We ran PW91 on rutile manganous fluoride in P4_2/mnm, tetragonal ((001) in-plane biaxial strain of +2.4%) (remark: not the ground state) and found that its maximum local spin moment is 4.694 Bohr magnetons, its total energy per atom referenced to zero strain is 5.376 meV atom⁻¹ and its half-trace of the in-plane stress tensor (compression negative) is 2.591 GPa. In the lab, unstrained MnF2 (rutile, P42/mnm) shows an ordered moment of 5 μB (for Mn).